Computed values

Formula  Symmetry  Case  Functional  Result  lab value
PdSn3P4  Pmm2, no. 25  -  DFT (r2SCAN)  ρ 4.975 g cm⁻³; average nearest-neighbor distance 2.443 Å  -
CsSbH  C2/m, no. 12  -  DFT (r2SCAN)  ρ 3.992 g cm⁻³; average nearest-neighbor distance 2.226 Å; unit-cell parameter a 13.26 Å; unit cell dimension b 6.002 Å; unit-cell parameter c 5.345 Å; interaxial angle β in the conventional cell 91.03 °  -
La2Ag4Al3Si  P-4m2, no. 115  -  DFT (r2SCAN)  ρ 6.469 g cm⁻³; average nearest-neighbor distance 2.752 Å; unit-cell parameter a 4.427 Å; unit-cell parameter c 10.72 Å; average distance from the Ag site to its first coordination shell 2.609 Å  -
Li3MoO3H3  R3  -  hybrid DFT (HSE06)  ρ 2.796 g cm⁻³; average nearest-neighbor distance 1.863 Å; unit-cell parameter a 5.154 Å; unit-cell parameter c 12.99 Å; mean distance d_avg of the 4 nearest atoms from the H site 2.011 Å  -
Cu4Ga4Se7Te  P3m1, no. 156  -  rev-vdW-DF2  ρ 5.456 g cm⁻³; average nearest-neighbor distance 2.422 Å; unit-cell parameter a 3.947 Å; unit-cell parameter c 27.38 Å; mean distance d_avg of the 4 nearest atoms from the Cu site 2.348 Å  -
HfNb3N4  C2/m, no. 12  -  DFT (r2SCAN)  ρ 9.570 g cm⁻³; average nearest-neighbor distance 2.235 Å; unit-cell parameter a 12.70 Å; unit cell dimension b 2.971 Å; unit-cell parameter c 5.162 Å; interaxial angle β in the conventional cell 113.9 °  -
In3O  P6_322, no. 182  -  DFT (r2SCAN)  ρ 7.132 g cm⁻³; average nearest-neighbor distance 2.453 Å; unit-cell parameter a 6.141 Å; unit-cell parameter c 5.140 Å; mean distance d_avg of the 2 nearest atoms from the In site 2.453 Å  -
AuHg2InS4  Pmn2_1, no. 31  -  DFT (r2SCAN)  ρ 6.878 g cm⁻³; average nearest-neighbor distance 2.432 Å; unit-cell parameter a 8.424 Å; unit cell dimension b 7.145 Å; unit-cell parameter c 6.748 Å; mean distance d_avg of the 4 nearest atoms from the Au site 2.688 Å  -
ordered Nb0.75Ta0.25Co  P4/mmm, no. 123  -  DFT (r2SCAN)  ρ 9.895 g cm⁻³; average nearest-neighbor distance 2.659 Å; unit-cell parameter a 3.078 Å; unit-cell parameter c 12.32 Å; mean distance d_avg of the 8 nearest atoms from the Co site 2.666 Å  -
MnAu9Ni2  P4/mmm  -  DFT-PBEsol  ρ 17.13 g cm⁻³; average nearest-neighbor distance 2.790 Å; unit-cell parameter a 3.993 Å; unit-cell parameter c 11.82 Å; mean distance d_avg of the 12 nearest atoms from the Ni site 2.799 Å  -
CuGe  Immm, no. 71  -  DFT (r2SCAN)  ρ 7.327 g cm⁻³; average nearest-neighbor distance 2.526 Å; unit-cell parameter a 2.635 Å; unit cell dimension b 3.696 Å; unit-cell parameter c 12.68 Å; mean distance d_avg of the 8 nearest atoms from the Ge site 2.575 Å  -
Be6CdHgSe8  F-43m, no. 216  -  hybrid DFT (HSE06)  ρ 5.228 g cm⁻³; average nearest-neighbor distance 2.316 Å; unit-cell parameter a 10.83 Å; average distance from the Se site to its first coordination shell 2.320 Å  -
W2AlC  P63/mmc  -  DFT (r2SCAN)  ρ 12.81 g cm⁻³; average nearest-neighbor distance 2.286 Å; unit-cell parameter a 2.985 Å; unit-cell parameter c 13.66 Å; mean distance d_avg of the 3 nearest atoms from the W site 2.122 Å  -
ScTa2Al4  I4/mmm, no. 139  -  DFT (r2SCAN)  ρ 6.923 g cm⁻³; average nearest-neighbor distance 2.707 Å; unit-cell parameter a 6.749 Å; unit-cell parameter c 5.422 Å; mean distance d_avg of the 9 nearest atoms from the Al site 2.795 Å  -
TiGe  P2_13, no. 198  -  DFT-PBEsol  ρ 6.291 g cm⁻³; average nearest-neighbor distance 2.609 Å; unit-cell parameter a 5.030 Å; mean distance d_avg of the 13 nearest atoms from the Ti site 2.878 Å  TiGe (orthorhombic, Pmm2): density 5.86 g/cm³
Sc3SiCP2N  Pm, no. 6  -  DFT (r2SCAN)  ρ 3.316 g cm⁻³; average nearest-neighbor distance 2.096 Å; unit-cell parameter a 6.064 Å; unit cell dimension b 3.365 Å; unit-cell parameter c 6.252 Å; interaxial angle β in the conventional cell 99.95 °  -
Au3In  I4/mmm, no. 139  -  DFT (r2SCAN)  ρ 15.90 g cm⁻³; average nearest-neighbor distance 2.945 Å; unit-cell parameter a 4.165 Å; unit-cell parameter c 8.497 Å; mean distance d_avg of the 8 nearest atoms from the In site 2.960 Å  -
SrLa2SnO6  R-3, no. 148  -  hybrid DFT (HSE06)  ρ 6.135 g cm⁻³; average nearest-neighbor distance 2.175 Å; unit-cell parameter a 6.118 Å; unit-cell parameter c 14.53 Å; mean distance d_avg of the 6 nearest atoms from the Sr site 2.473 Å  -
Fe3CoPdMn  P3m1  -  DFT-PBEsol  ρ 8.993 g cm⁻³; average nearest-neighbor distance 2.424 Å; unit-cell parameter a 4.044 Å; unit-cell parameter c 5.057 Å; mean distance d_avg of the 11 nearest atoms from the Mn site 2.587 Å  -
TiNbWRu3  P4mm, no. 99  -  DFT (r2SCAN)  ρ 11.53 g cm⁻³; average nearest-neighbor distance 2.646 Å; unit-cell parameter a 2.986 Å; unit-cell parameter c 10.14 Å; mean distance d_avg of the 12 nearest atoms from the Ti site 2.736 Å  -
InAl3BN5  Cm  -  hybrid DFT (HSE06)  ρ 4.505 g cm⁻³; average nearest-neighbor distance 1.791 Å; unit-cell parameter a 10.08 Å; unit cell dimension b 3.058 Å; unit-cell parameter c 7.542 Å; interaxial angle β in the conventional cell 118.7 °  -
Pb5HgS3Te3  P3m1, no. 156  -  DFT (r2SCAN)  ρ 7.974 g cm⁻³; average nearest-neighbor distance 3.002 Å; unit-cell parameter a 4.389 Å; unit-cell parameter c 21.42 Å; mean distance d_avg of the 6 nearest atoms from the Hg site 2.994 Å  -
Ni2O3  Cmcm  -  DFT (r2SCAN)  ρ 6.282 g cm⁻³; average nearest-neighbor distance 1.885 Å; unit-cell parameter a 2.807 Å; unit cell dimension b 9.158 Å; unit-cell parameter c 6.803 Å; average distance from the Ni site to its first coordination shell 2.066 Å  Ni2O3 (phase not stated): density 4.83 g/cm³
Pb3SnBeTe5  R3m, no. 160  -  DFT-PBEsol  ρ 7.652 g cm⁻³; average nearest-neighbor distance 2.994 Å; unit-cell parameter a 4.325 Å; unit-cell parameter c 55.74 Å; mean distance d_avg of the 6 nearest atoms from the Be site 2.881 Å  -
ScWB2  Amm2, no. 38  -  DFT (r2SCAN)  ρ 9.120 g cm⁻³; average nearest-neighbor distance 2.099 Å; unit-cell parameter a 3.095 Å; unit cell dimension b 3.264 Å; unit-cell parameter c 9.026 Å; mean distance d_avg of the 7 nearest atoms from the Sc site 2.491 Å  -
CaPbSn2Te4  Imma, no. 74  Imma order with 46% unlike pairs  hybrid DFT (HSE06)  ρ 6.242 g cm⁻³; average nearest-neighbor distance 3.193 Å; unit-cell parameter a 9.069 Å; unit cell dimension b 9.091 Å; unit-cell parameter c 12.85 Å  -
Zr2Sn3S4Se6  P3m1  -  r2SCAN+D3(BJ)  ρ 5.106 g cm⁻³; average nearest-neighbor distance 2.643 Å; unit-cell parameter a 3.754 Å; mean distance d_avg of the 6 nearest atoms from the Zr site 2.632 Å  -
PbH3Cl  Cmc2_1, no. 36  -  HSE06+D3  ρ 4.284 g cm⁻³; average nearest-neighbor distance 1.925 Å; unit-cell parameter a 7.837 Å; unit cell dimension b 5.662 Å; unit-cell parameter c 8.584 Å; mean distance d_avg of the 3 nearest atoms from the Pb site 1.728 Å  -
V6W  R-3, no. 148  -  DFT (r2SCAN)  ρ 8.477 g cm⁻³; average nearest-neighbor distance 2.563 Å; unit-cell parameter a 11.22 Å; unit-cell parameter c 2.640 Å; mean distance d_avg of the 14 nearest atoms from the V site 2.779 Å  -
RbTlCu2H4  F-43m  -  hybrid DFT (HSE06)  ρ 6.022 g cm⁻³; average nearest-neighbor distance 2.060 Å; unit-cell parameter a 7.744 Å; mean distance d_avg of the 20 nearest atoms from the Tl site 3.267 Å  -
Zr6PdGa  Pm-3  -  DFT (r2SCAN)  ρ 7.310 g cm⁻³; average nearest-neighbor distance 2.802 Å; unit-cell parameter a 5.478 Å; mean distance d_avg of the 14 nearest atoms from the Zr site 3.183 Å  -
Au4CdHgBr8  Amm2, no. 38  -  DFT (r2SCAN)  ρ 6.519 g cm⁻³  -